First-principles data

Crystal & Space group & Case & Functional & Remark & Result \\
\hline
SrV2O(PO4)2 & Pnma & (001) surface, ending in O over O and VO2P, from the bulk band edges & r2SCAN+U & - & ionization energy 6.0 eV \\
sodium copper trifluoride (NaCuF₃) & P2₁/c, No. 14 & (111)-oriented surface, 2 F termination above F & r²SCAN & - & tensile surface stress averaged over directions 0.8 N/m \\
ZnBaAsF (100) & P4/nmm, No. 129 & ZnBaAsF termination above ZnBaAsF, from the bulk band edges & HSE06 & - & ionization energy 3.7 eV \\
Al₂GaN₃ & Cc, No. 9 & N-on-Al antisite defect, site 4a at 0.5 0.08 0.5, in the growth that favours it most & r2SCAN with HSE06 band edges & further charges may be stable & formation energy with Fermi level at valence band top (charge +2) 5.65 eV; formation energy with Fermi level at valence band top (charge +1) 6.84 eV; formation energy with Fermi level at valence band top (charge 0) 9.48 eV; formation energy with Fermi level at valence band top (charge -1) 11.93 eV; formation energy with Fermi level at valence band top (charge -2) 16.14 eV \\
barium aluminum niobate (Ba₂AlNbO₆) & Fm3̄m, No. 225 & Mn incorporated on the Nb sublattice & r2SCAN with HSE06 band edges & - & unpaired electrons (charge +2) 2; unpaired electrons (charge -1) 3; unpaired electrons (charge -2) 4; unpaired electrons (charge -3) 5 \\
Y₀.₂₀₈In₁.₇₉₂O₃ & Ia3̄, No. 206 & randomly mixed alloy & r²SCAN & - & mean nearest neighbour distances (Y–O) 2.26 Å; mean nearest neighbour distances (In–O) 2.19 Å \\
MgSrSi & Pnma, No. 62 & Si vacancy, in the growth that favours it most & r2SCAN with HSE06 band edges & further charges may be stable & formation energy with Fermi level in mid gap 1.15 eV \\
β-gallium oxide & - & Mo interstitial migration, charge state +4, unpaired electrons: 2 & RPA+ on r2SCAN's orbitals & r2SCAN's barrier changed by +0.31 eV from the smaller supercell to the larger, so it may not be converged in the cell's size; In r2SCAN a form with the displaced host atom further from the guest, or the host further rearranged, lies up to 0.3 eV below the lowest compact form; this method missed its lab check & migration barrier (along [0 0 1]) 1.36 eV \\
lithium hexafluorotantalate (LiTaF₆) & R3̄, No. 148 & S incorporated on the F sublattice & HSE06 & further charges may be stable & transition level above valence band (+3/+1) 3.51 eV; transition level below conduction band (+3/+1) 5.10 eV; transition level above valence band (+1/0) 4.23 eV; transition level below conduction band (+1/0) 4.39 eV; transition level above valence band (0/-1) 5.66 eV; transition level below conduction band (0/-1) 2.95 eV \\
Ir₂Ni₃ (101̄1) & R3̄m, No. 166 & a half layer of Ni termination above Ni and Ir & r²SCAN & - & tensile surface stress averaged over directions 1.9 N/m \\
Ta6Fe7 & R-3m & (01-12) surface, ending in half a plane of Fe over Ta, Fe and Ta2Fe2 & r²SCAN & - & moment within spheres of topmost atoms (Fe) 2.97 μB \\
BeGeAs₂ & I4̄2d, No. 122 & H interstitial defect & r2SCAN with HSE06 band edges & - & transition level above valence band (+1/-1) 0.87 eV; transition level below conduction band (+1/-1) 0.43 eV \\
wurtzite GaN & P63mc & Sn on Ga's site next to a vacancy of Ga & r²SCAN & - & lowest energy found relative to the nearest pair (charge -2, 4.5 Å apart) 0.43 eV \\
wurtzite BeTe & P63mc & Sb on Te's site, in the growth that favours it most & r2SCAN with HSE06 band edges & - & formation energy with Fermi level in mid gap 0.19 eV \\
L12 MnNi3 & Pm-3m & dilute Ba solute & r²SCAN & it replaces Mn; with a chemical potential of -0.81 eV for the replaced atom & heat of solution from its element 4.17 eV \\
orthorhombic Ru₂Ge₃ & - & electron self-trapping & r²SCAN & no self-trapped carrier was found & trapping energy 0.00 eV \\